{"formula": "In4AuTi5", "sg": "P4/mmm, No. 123", "xc": "OFR2", "remark": "doubtful: it includes the strain energy of another functional's geometry", "formation energy [eV per atom]": -0.26}
{"formula": "SbPTe3", "sg": "C2/m, No. 12", "xc": "OFR2", "remark": "doubtful: it includes the strain energy of another functional's geometry", "formation energy [eV per atom]": 0.03}
{"formula": "Y5RuCu4", "sg": "P4/mmm", "xc": "PET-OMAD-S (machine-learned potential)", "formation energy [eV per atom]": -0.26}
{"formula": "PdRuGeSi", "sg": "Pmn2_1, No. 31", "xc": "DFT-PBEsol", "formation energy [eV per atom]": -0.54}